Simulation summary

compound	symmetry	case	theory	remark	result
a single Ta adatom on W(110) under 3% of biaxial tension	-	-	r2SCAN+rVV10	-	nearest W neighbor distance in the transition-state geometry of the most favorable hop 2.46 Å; vertical distance above the clean surface's outermost atom at the saddle of the minimum-barrier hop 1.93 Å; Bader charge at the saddle point of the lowest-barrier hop 0.30 e; unsigned Hirshfeld spin moment of the adatom in the transition state for the easiest hop 0.00 μ_B
amorphous oxide with a metal composition of In:Ga:Zn = 5:1:3	-	Zn atom (neighbours O at 1.96, 1.96 and 1.98 Å; H at 1.62 Å; nearest metal Zn at 2.69 Å; 1.62 Å from the defect) at an O vacancy holding one H (charge +1; as H on metal; the missing O was bonded to 3 In and 1 Zn; nearest metals Zn at 1.9 Å, In at 2.1 Å, In at 2.2 Å, In at 2.8 Å and Zn at 3.0 Å)	HSE06 on r2SCAN geometries	such values missed their lab check; a learned potential made the glass; the sign means little, as η is near 1	⁶⁷Zn quadrupolar coupling constant C_Q 12.5 MHz; quadrupole asymmetry parameter η 0.96
gaseous Fe(C15H23Si2)2 (C15H23Si2 has SMILES C[Si](C)(C)c1cc([Si](C)(C)C)[c-]2ccccc12)	-	of the crystal in space group P21/c, Z = 4 (primitive cell)	rev-vdW-DF2	-	permanent dipole moment 0.34 D; mean bond length ⟨d(Fe–C)⟩ 2.074 Å
β-Si3N4(0001) with 6.0 NH2/nm² and 6.0 NH/nm²	-	band of the symmetric N-H stretch of weakly hydrogen-bonded NH2 bonded to Hf and Si (one mode per cell) at the reacting site before the step N-Hf(NH2)(NEtMe)2* + NH3 → N-Hf(NH2)2(NEtMe)* + HNEtMe (earlier: Hf(NEtMe)4 binds at N-H and loses NEtMe as HNEtMe, then NH3 replaces the grafted group's NEtMe with NH2, releasing HNEtMe), simulation cell of 1.5 nm²	rev-vdW-DF2	such values missed their lab check in r2SCAN+rVV10	band position (harmonic approximation) 3346 1/cm
hydrogen interstitial (H_i) in amorphous In-Al oxide with In:Al = 2:1	-	site average	DD-PBE0	a learned potential made the glass; not checked against measurements; only 6 of 12 sites gave a value; in r2SCAN it would probably ionise first at most sites; a larger cell would probably lower r2SCAN's barrier at some sites	lowest activation energy for one-step transfer of H from metal to oxygen forming OH, charge -1 1.11 eV
anatase (titanium(IV) oxide)	-	substitutional Ni impurity at the Ti site, charge +2, spin 1, about C2 symmetry, nucleus: Ti with 6 O at 1.81 to 2.16 Å, 2.16 Å from the atom with the most spin, mean of 2 alike	r2SCAN on HSE06 geometries	hardly checked against measurements for such a metal; a lower, rearranged state exists; in a test radical the isotropic part was over 25% off the all-electron value	⁴⁷Ti isotropic hyperfine coupling constant 1.59 MHz; axial component of the ⁴⁷Ti hyperfine tensor, (A∥ − a_iso)/2 0.07 MHz
intermediate in the aqueous cleavage of the Si-Si bond of SiH(SiH3)2-SiH3 (a cluster model of silicon) by F⁻	-	6 further explicit waters, etchant at 1 mol/L, direct path with no adduct; at this point: with the bond broken and a new group on the center	ωB97M-V/SMD//B3LYP-D4	-	partial charge on the central Si from IAO population analysis 0.72 e; IAO partial charge of the leaving silicon atom -0.30 e; Wiberg bond order of the new Si–F bond 0.53
BN	F-43m	B on N's site, net spin 2 μB at charge 0 and 1 μB at charge -1	HISS	the spin is unsure; this method missed its lab check	transition level ε(0/-1) measured from the VBM 2.96 eV; transition level ε(0/-1) measured down from the CBM 3.69 eV
CdI2-type hafnium(IV) sulfide	-	substitutional Be impurity at the Hf site, atoms exchanged with reservoirs of the pure elements	rev-vdW-DF2 with HSE06 band edges	not checked against measurements	defect formation enthalpy with the Fermi energy at midgap 4.38 eV; stable charge state q at midgap EF -2 e
bixbyite diindium trioxide	Ia-3	substitutional Rh impurity at the In site, In sublattice position coordinated by 6 O atoms, mean separation 2.18 Å, total spin magnetization 2 μB (charge state +2), 1 μB (charge state +1)	HISS	the carrier changes its orbital on the way; from an extrapolated curve; such barriers missed their lab check, and real ones can be far lower	Eb,n (classical, CC diagram, q = +2 before capture) 0.89 eV
bare InP(110)	-	reaction MeOH → OMe* + H* (dissociative adsorption), 1.47 nm² cell	transition-state theory on HSE06-D3(BJ)//r2SCAN+rVV10	r2SCAN+rVV10 missed its lab check on barriers	log10[k(400 °C)/s⁻¹], starting from the adsorbed state 2.3
gaseous Si(OH)(OMe)3	-	name: hydroxytrimethoxysilane	binary-encounter-Bethe (BEB) theory on G0W0 levels//ωB97X-D3(BJ)	not checked against measurements	total electron ionization cross section at 100 eV 18.5 Å²; total electron ionization cross section at 200 eV 15.3 Å²; total electron ionization cross section at 500 eV 9.29 Å²; total electron ionization cross section at 1000 eV 5.70 Å²
bare Al(111)	-	ordered monolayer of C6H6O (R-OH → RO* + ½ H2, R = phenyl), 3.63 molecules per nm², 1 per cell	r2SCAN+rVV10 on rev-vdW-DF2 geometries	this kind of calculation missed its lab check; such changes were mostly too negative; a thicker slab binds a little more weakly	coating-induced work function change 0.46 eV
NaCl-type AlN with 12.5% In and 12.5% Y substitution on the cation sublattice	-	unstressed, disorder represented by a single Al36In6Y6N48 quasirandom cell	r2SCAN+rVV10	not checked against measurements	a 4.268 Å
O vacancy near the interface of SiO2 on Si0.25Ge0.75(001) at its own lattice constant	-	5.4 Å into the amorphous SiO2 from interface 1, total charge 0, reaction: Si-Si + H2 → Si-H + H-Si	r2SCAN+rVV10	one path at one site in one model; may include a change elsewhere in the stack; not checked against measurements	relative energy of the initial state (zero: separated neutral site and H2 gas molecule) 0.06 eV; TS energy referenced to the separated reactants, neutral site and gas-phase H2 2.21 eV; formation energy of the final state from the neutral site and gas-phase H2 -0.97 eV
alpha-aluminum(III) oxide	-	complex formed by an O vacancy and a substitutional Y impurity at the Al site, N↑ − N↓ equivalent to 1 μB at q = +1 and 0 μB at q = 0	r2SCAN meta-GGA	such barriers missed their lab check, and real ones can be far lower	Eb,n (classical, CC diagram, q = +1 before capture) 0.97 eV; Marcus barrier for electron capture in charge state +1 0.82 eV; classical barrier for hole capture at charge state 0 (configuration-coordinate diagram) 0.89 eV; Marcus barrier for hole capture in charge state 0 0.86 eV
Al(acac)Cl adsorbed on Al/Ru-terminated RuAl(110)	-	acac: acetylacetonate	rev-vdW-DF2	-	adsorbate net charge from Bader charge analysis -0.59 e; change in work function due to adsorption of one adsorbate per 1.01 nm² -0.18 eV; upper end of the adsorbate's harmonic vibrational spectrum 3052 1/cm
HfO2 on Si(001)	-	Si atom (bonded to 3 Si at 2.31 to 2.36 Å and 1 Sb at 2.62 Å; bonded to the added Sb; 2.0 Å into the Si from the interface) at a Si dangling bond (backed by two Si and one O) with Sb in place of the Si (charge 0; 0.1 Å into the Si from the interface) in a stack	r2SCAN ΔSCF on HSE06 geometries	atoms' shifts narrowly missed their lab check; one small model of the interface; the frozen core made Si's shifts 12% too large in test molecules	Si 2p binding energy minus its mean over interior atoms of the silicon without the defect -0.02 eV
the gas-phase ligand exchange TiBr4 + TiCl4 → TiBr3Cl + TiBrCl3	-	-	ωB97X-D3(BJ)	-	first reactant's reacting Ti–Br bond length 2.30 Å; Mayer bond order of the first reactant's reacting titanium–bromine bond 1.24; q(Ti) (Hirshfeld, reactant 1) 0.30 e; d(Ti–Cl) of the reacting bond in the second reactant 2.16 Å; Mayer bond order (MBO) of the reactive Ti–Cl bond in the second reactant 1.20; q_Hirshfeld(Ti) in reactant 2 0.42 e
WC	P-6m2	V migration by the vacancy mechanism, on W's site, paired with a vacancy of W	RPBE on r2SCAN geometries	not checked against measurements; activation energies built on it missed their lab check	in-plane migration barrier, (001) plane 3.58 eV; upper limit on the migration energy for diffusion in all three dimensions 4.03 eV; highest saddle-point energy for solute jumps, relative to the most stable solute–vacancy pair 2.68 eV
slab model of the orthorhombic Pca21 Hf0.5Zr0.5O2 (001) surface (free-standing, 6 cation layers)	-	P ∥ c, Hf/Zr layer-ordered, 1×2 supercell, passivated by 2 OH⁻ on the +P face and 2 H⁺ on the −P face, 2 Lu_Hf + 1 V_O per 53 Å², dopants in the top cation layer of the +P face	one-shot HSE06 on r2SCAN+rVV10 orbitals and geometries	the same calculation in r2SCAN+rVV10 missed its lab check; includes a lasting rearrangement of the host; includes a rearrangement of a face with the dopants in the middle	Lu segregation energy relative to the film centre, negative when favourable -0.005 eV per Lu
monoclinic zirconium(IV) oxide	-	complex formed by interstitial F and a substitutional Cl impurity at the O site, charge +1, spin 1/2, on the O site with 3 Zr at a mean 2.09 Å, about C1 symmetry, nucleus: Zr with 7 O at 2.06 to 2.26 Å, 2.26 Å from the atom with the most spin	DD-PBE0 on HSE06 geometries	this charge is never the stable one	e²qQ/h (⁹¹Zr) -19.4 MHz; Voronoi spin population of the atom -0.006 electrons
amorphous oxide with a metal composition of In:Ga:Zn = 5:1:6	-	O atom (bonded to 1 In, 1 Ga and 2 Zn; 2.85 Å from the defect) at an O vacancy (charge 0; the missing O was bonded to 2 In and 2 Zn; nearest metals In at 1.6 Å, In at 1.9 Å, Zn at 2.3 Å, Zn at 2.7 Å and Zn at 2.9 Å)	r2SCAN meta-GGA	such values missed their lab check; a learned potential made the glass	¹⁷O C_Q -2.02 MHz; quadrupole asymmetry parameter η 0.74
cobalt disilicide (CoSi2)	Fm-3m	He diffusing interstitially, mechanism: He kicks out Co en route, gas: 1 bar He, dilute limit, no compound formed	PBEsol + harmonic transition-state theory on rescaled r2SCAN geometries and vibrations	not checked against measurements; one saddle of the network is mostly a move of host atoms, with an assumed prefactor	log10 P (permeability in atoms/m/s, T = 100 °C) -42.1; log10 P (permeability in atoms/m/s, T = 400 °C) -16.1; log10 P (permeability in atoms/m/s, T = 800 °C) -4.0
an extra Mo atom in amorphous TiSi2O6	-	charge +3, mean over cells' lowest sites	r2SCAN meta-GGA	this method missed its lab check; a learned potential made the glass	nearest-neighbor distance of Mo 1.99 Å
single Sb adatom at a close-packed step on the Ag(100) surface	-	-	RPBE	the same calculation in r2SCAN+rVV10 missed its lab check on barriers	terrace migration energy for hopping, upper terrace 0.737 eV; hopping activation energy along the base of the step 0.346 eV; E_hop for descent over the step (from the upper edge) 1.046 eV; Ehrlich–Schwoebel barrier for hopping (step-descent saddle energy minus terrace saddle energy) 0.300 eV; step-edge exchange barrier for downward transport, referenced to the adatom at the upper edge 0.482 eV; Ehrlich–Schwoebel barrier for exchange (step-descent saddle energy minus terrace saddle energy) -0.264 eV
4H-SiC (P63mc) with Cd on 6.25% of the Si sites (3.0×10²¹ cm⁻³)	-	periodic array of neutral dopants, site beside 4 C (hexagonal), at the undoped r2SCAN lattice, site symmetry 3m, no spin-orbit coupling	LAK on r2SCAN geometries	not checked against measurements; another form is close in energy, and other methods may prefer it; the valence band edge is ill-defined	calculated lowest majority-spin in-gap impurity band centre, E − E_VBM 0.36 eV; calculated minimum energy of the lowest spin-majority impurity band in the band gap, measured from the valence band maximum 0.08 eV; calculated top of the lowest majority-spin impurity band in the gap above the valence band edge 1.03 eV; filling fraction of the lowest in-gap impurity band in the majority spin channel 82 %; fraction on Cd of the lowest majority-spin impurity band in the gap 21 %; Cd-neighbor share of the lowest majority-spin in-gap impurity band 46 %
amorphous In-Zn-O with In:Zn = 5:1	-	In atom (bonded to 5 O; 2.58 Å from the defect) at interstitial H (charge +1; as a hydroxyl; nearest metals In at 2.6 Å, In at 2.8 Å, In at 2.9 Å, In at 2.9 Å and In at 3.1 Å)	r2SCAN meta-GGA	not checked against measurements; a learned potential made the glass; without the cell's charged background, about 0.2 eV higher per unit of positive charge; with the core hole its sign may differ	In 1s XPS binding energy shift (initial-state approximation) referenced to the mean of all In sites in the defect-free film 0.38 eV; initial-state indium 1s core-electron binding energy minus that of the same atom without the defect 0.18 eV
Al(MeCp)Cl2 adsorbed on Al-terminated D023-ZrAl3(110)	-	-	rev-vdW-DF2	this method missed its lab check on binding energies	ΔG_ads (harmonic approximation, 200 °C, 10 Pa) -1.02 eV; ΔG_ads (harmonic approximation, 300 °C, 10 Pa) -0.74 eV; ΔG_ads (harmonic approximation, 400 °C, 10 Pa) -0.47 eV
2H-WSe2	P63/mmc	Mo on W's site next to P on Se's site, 2H polytype, at the measured lattice, charge 0, Cs symmetry, local vibrational mode: the 2nd highest of 3, mainly a stretch of W-P	r2SCAN meta-GGA	-	harmonic wavenumber ν̃ 361 1/cm
Si2N2O	Cmc21	C on N's site next to C on N's site, in its lowest form at each charge	DD-r2SCAN	not checked against measurements	transition level ε(0/-1) measured from the VBM 3.52 eV; pressure coefficient of the (0/-1) transition level relative to the valence band maximum 15 meV/GPa; d(EC − ET)/dp, 0/-1 level 48 meV/GPa
amorphous In-Ga-O with In:Ga = 2:1	-	O atom (neighbours Ga at 1.79 Å (which has 4 O), In at 2.04 Å (5 O), In at 2.27 Å (4 O); 3.27 Å from the defect) at an O vacancy (charge 0; the missing O was bonded to 2 In and 1 Ga; nearest metals In at 1.7 Å, In at 1.9 Å, Ga at 2.0 Å, In at 3.6 Å and In at 3.8 Å), broadening of 1 eV, energy axis shifted so the ZnO peak matches experiment	LAK with a full core hole on r2SCAN geometries	not checked against measurements; a learned potential made the glass	oxygen K-edge photoabsorption cross section at peak 1 of 3 0.84 Mb; O K-edge XAS peak cross-section (peak 2 of 3) 0.84 Mb; oxygen K-edge X-ray absorption cross section at peak 3 of 3 0.39 Mb